Calculated properties

At the DFT (PBEsol) level, Al5 Nb1 Ru6 (#71) shows a wavenumber of the lowest-lying optical phonon at the Brillouin zone centre (negative if imaginary) of 124.9 cm⁻¹.
At the r2SCAN meta-GGA level, neutral Cu on the Rh site in Al1 Cu1 Pd1 Rh1 (#216) (32-atom cell) shows an average outward displacement of the defect's nearest neighbors of 0.001 Å and a max. displacement of host atoms of 0.050 Å.